DFT (r2SCAN) run on beta-Sn twin boundary with twin plane (321) (remark: r2SCAN puts another bulk phase lower; the boundary is a wide layer) finished: shortest Sn-Sn distance = 2.96 Å